{"formula": "monoclinic InSbSe₄", "sg": "C2/m", "case": "on the lattice of RhSbSe4", "xc": "r2SCAN+rVV10", "DOS within ~0.2 eV of EF [states/eV per atom]": 0.529}
{"formula": "orthorhombic PdCo₂Ta", "sg": "Pmmn", "xc": "PET-OMat-S (machine-learned potential)", "bulk modulus B0 [GPa]": 206}